methylated a-SiO2 (SiOCH model) with 2.8 Si-CH3 and 1.4 OH per nm², reaction O-[C3H9Si]* + Ta(NMe2)5 → O-Ta(NMe2)4* + [C3H9Si]NMe2 (Ta(NMe2)5 = pentakis(dimethylamido)tantalum) at a full inhibitor layer of (dimethylamino)trimethylsilane (bound by SiMe3(NMe2) + H* → SiC3H9* + C2H7N; 0.7 per nm²), supercell area 1.45 nm², p_gas = 10 Pa by transition-state theory on HSE06-D3(BJ)//r2SCAN+rVV10 (remark: not checked against measurements; a higher saddle may lie on the way; from a constrained structure, not a true saddle; one patch of a glass that a learned potential made; the separated products may be too high; the slab may have a lower form; with estimated vibrations) -> log10 of the net rate per site in s⁻¹, ignoring competing reactions (150 °C) -25.9, log10 of the net rate per site in s⁻¹, ignoring competing reactions (250 °C) -21.4, log10 of the net rate per site in s⁻¹, ignoring competing reactions (350 °C) -18.3